Computed values

At the r2SCAN+rVV10 level, a gain peak (mostly the antisymmetric C-H stretch of CH2 bonded to C and Si) in the infrared difference spectrum (after less before, reacting groups only, field normal to the surface, 20 cm-1 line width) of the step O-H* + Si(nPr)Cl3 → O-Si(nPr)Cl2* + HCl on amorphous SiO₂ surface with 4.1 OH groups per nm² (1.5 nm² cell) (remark: such values missed their lab check in r2SCAN+rVV10; one small patch, and a learned potential made the glass; the product may have lower forms) shows a harmonic vibrational frequency of 3058 1/cm. According to rev-vdW-DF2, the band of the skeletal bend at N bonded to two C, Hf and Si (mixed with the skeletal bend at Si bonded to N and three Si; Hf-N stretch of N bonded to two C, Hf and Si; one mode per cell) at the reacting site after the step Hf(NEtMe)4 → Hf(NEtMe)3* + NEtMe* on clean (100) face of silicon with p(2×2)-ordered buckled dimers (1.2 nm² cell) (remark: the product may have lower forms) has a harmonic vibrational frequency of 484 1/cm. According to PBEsol at r2SCAN's lattice, the H interstitial in beta-trisilicon tetranitride (P6₃/m, No. 176) (charge +1, C3 symmetry, local vibrational mode: the highest of 3, mainly a stretch of N-H) (remark: rough, as the stretch pulls hard on its neighbours) has a harmonic frequency of 2099 1/cm.